Computed values

GaO (Cmc21) by r2SCAN+rVV10 -> net spin moment 0.0 μ_B/atom
CaBeSi (P-6m2) by r2SCAN+rVV10 -> net spin moment 0.0 μ_B/atom
GeSbAsSe4 (R3m, rhombohedral) by r2SCAN+rVV10 -> net spin moment 0.0 μ_B/atom
Zr2N (I41/amd) by DFT-r2SCAN -> net spin moment 0.0 μ_B/atom
Hg3Te2S (Imm2, orthorhombic) by r2SCAN+rVV10 -> net spin moment 0.0 μ_B/atom
YTh2Pd2 (R-3, rhombohedral) by DFT-r2SCAN (remark: the magnetic order is undecided) -> net spin moment 0.1 μ_B/atom
GeWO4 (Pmmn, orthorhombic) by r2SCAN+D4 -> net spin moment 0.0 μ_B/atom
Sr2FeSi2O7 (P-421m) by DFT-r2SCAN -> net spin moment 0.0 μ_B/atom
RbAuBr2Cl (C2/m, monoclinic) by r2SCAN+rVV10 -> net spin moment 0.0 μ_B/atom
monoclinic Cu2GeS3 (Cc) by DFT-r2SCAN -> net spin moment 0.0 μ_B/atom
TlSnBr2F (Imm2, orthorhombic) by r2SCAN+rVV10 -> net spin moment 0.0 μ_B/atom
Sr3SnS (Pnma) by r2SCAN+rVV10 -> net spin moment 0.0 μ_B/atom
LuPdCd (P-62m, hexagonal) by DFT-r2SCAN -> net spin moment 0.0 μ_B/atom
AcSi3 (P63/mmc, hexagonal) by DFT-r2SCAN -> net spin moment 0.0 μ_B/atom
H2O (I41md, tetragonal) by r2SCAN+rVV10 -> net spin moment 0.0 μ_B/atom
Ca(SCN)2 (P42/nmc, tetragonal) by r2SCAN+rVV10 -> net spin moment 0.0 μ_B/atom
tetragonal double perovskite Sr2CdWO6 by DFT-HSE06 -> net spin moment 0.0 μ_B/atom
RbHClF (Pmc21, orthorhombic) by DFT-r2SCAN -> net spin moment 0.0 μ_B/atom
RaGa2S4 (Cccm) by DFT-r2SCAN -> net spin moment 0.0 μ_B/atom
Na3Sn (Immm, orthorhombic) by DFT-r2SCAN -> net spin moment 0.0 μ_B/atom
MgAuGe (F-43m, cubic) by DFT-r2SCAN -> net spin moment 0.0 μ_B/atom
Ba2NiH6 (Fm-3m, cubic) by DFT (LDA) -> net spin moment 0.0 μ_B/atom
α-HfNCl by HSE06+D3 -> net spin moment 0.0 μ_B/atom
TlCa2AsTe4 (Cm, monoclinic) by r2SCAN+rVV10 -> net spin moment 0.0 μ_B/atom
Hg9Se (R-3m, rhombohedral) by r2SCAN+rVV10 -> net spin moment 0.0 μ_B/atom
CaPbTi2O6 (R3) by DFT-r2SCAN -> net spin moment 0.0 μ_B/atom
MgRhSn (F-43m) by DFT-r2SCAN -> net spin moment 0.0 μ_B/atom
Li2SrCu2As2 (R-3m, rhombohedral) by DFT-r2SCAN -> net spin moment 0.0 μ_B/atom
PbHg2S3 (C2) by HSE06+D3 -> net spin moment 0.0 μ_B/atom
PbZrI6 (R3) by rev-vdW-DF2 -> net spin moment 0.0 μ_B/atom
KLiBeF4 (R3) by r2SCAN+rVV10 -> net spin moment 0.0 μ_B/atom
CaPtP (P-6m2, hexagonal) by r2SCAN+rVV10 -> net spin moment 0.0 μ_B/atom